| crystal | symmetry | observed | functional | result |
|---|---|---|---|---|
| orthorhombic ruthenium disulfide | Pnnm, No. 58 | RuS2 (Pa-3): smallest direct gap 1.85 eV | HSE06 | calculated Eg^dir 2.781 eV |
| monoclinic BaAuO₂ | C2/m, No. 12 | - | B1WC | calculated electronic band gap 2.59 eV |